crystal; case; functional; remark; reaction energy with each species adsorbed separately [eV]
cleavage of NH* to H* + N* on Ru(0001) predosed to a coverage of 5.9 NH/nm²; 1.02 nm² cell; r²SCAN+rVV10//rev-vdW-DF2; not checked against measurements; -0.12